Q: What does r2SCAN meta-GGA give for NdTbCu2O2Se2 (P4mm) (remark: 4f levels left out)?
A: The hull distance is 7 meV per atom and the D_calc is 7.58 g cm⁻³.

Task: estimate the r2SCAN meta-GGA result for double perovskite Sr2NdSbO6.
Answer: B_0 136 GPa

Task: estimate the r²SCAN+SOC result for Na2PdCl6 (P21/c).
Answer: spin-splitting energy ΔE (VB) 0.00 meV, valence-band spin-splitting constant 0.00 eV Å, conduction-band spin splitting Δ_c 0.00 meV and spin-splitting parameter α of the conduction band 0.00 eV Å

Q: What does r²SCAN+rVV10 shifted to the HSE06 gap give for monoclinic C5H5BO4 (P21/c)?
A: The direct absorption edge (α = 1 μm⁻¹) is 3.51 eV, the calculated onset–gap separation (E_onset − E_gap) is 0.01 eV, the direct absorption edge (α = 10 μm⁻¹) is 3.68 eV, the direct-transition absorption coefficient α(589 nm) is 0.00 per μm and the ideal solar cell efficiency η (thickness L = 0.5 μm, direct absorption) is 1.2 %.

When Am1 O2 (Fm-3m) is measured, the bulk modulus is 205 GPa.
Task: estimate the r2SCAN meta-GGA result for cubic Am1 O2 (Fm-3m).
Answer: B_0 192 GPa

Q: What does HSE06 hybrid DFT give for KZn(HSO4)(SO4)·2H2O (P1)?
A: The calculated energy gap is 7.0 eV.

Task: estimate the r2SCAN meta-GGA result for orthorhombic As1 Cr1 Li1 O1 (Pmma).
Answer: average atomic basin volume of lithium from Bader analysis 3.4 Å^3, average atomic basin volume of chromium from Bader analysis 9.4 Å^3, average atomic basin volume of arsenic from Bader analysis 29.1 Å^3 and average atomic basin volume of oxygen from Bader analysis 14.7 Å^3

Task: estimate the r2SCAN meta-GGA result for orthorhombic Ta1 Zn5 (Cmmm).
Answer: reflectivity (450 nm) 47 %, reflectivity (550 nm) 49 %, reflectivity (633 nm) 50 % and reflectivity (650 nm) 50 %

Q: What does r2SCAN meta-GGA give for orthorhombic Ag9 Sr3 Zn2 (Immm)?
A: The zz component of the Zn electric-field-gradient tensor in its principal axis system is 4.36 ×10²¹ V/m², the (V_xx − V_yy)/V_zz at the Zn site is 0.34, the Zn NQCC (absolute value) is 12.9 MHz and the highest nuclear quadrupole resonance frequency of zinc is 3.78 MHz.

Task: estimate the r2SCAN meta-GGA result for orthorhombic Au5 Si2 Sr1 (Immm).
Answer: interband contribution to ε_2 at 3 eV 9.3 and interband contribution to ε_2 at 5 eV 6.0

Q: What does r2SCAN meta-GGA give for monoclinic Al19 Co6 (C2/m)?
A: The 46 component of the elastic stiffness tensor in Voigt notation is -7.3 GPa.

Q: What does HSE06 hybrid DFT give for trigonal Co1 I1 K1 O6 (P312)?
A: The calculated direct gap E_g^dir is 3.11 eV and the calculated E_g^SOC is 3.10 eV.